OH-terminated m-HfO2(-111) (terminal OH: 2.3 nm⁻², bridging OH: 2.3 nm⁻²), surface Hf atom (bonded to 6 O, and to O of the adsorbate; 1.8 Å below the adsorbate-free surface's top heavy atom) beside the adsorbed product of the step O-H* + O-Hf(OMe)3* → (O)2Hf(OMe)2* + MeOH (earlier: Hf(OMe)4 monomer binds at O-H and loses OMe as MeOH), adsorbed at a surface density of 0.76 × 10¹⁴ per cm² | r2SCAN ΔSCF on r2SCAN+rVV10 geometries (remark: its lab check passed, but had no case like this; its calibration, in a metal, may not carry over; the product may have lower forms; less sure for a transition metal in a compound) | Hf 4f7/2 core-electron binding energy (CEBE) from the adsorbate-free substrate's vacuum level on a scale anchored to one measured line: 21.40 eV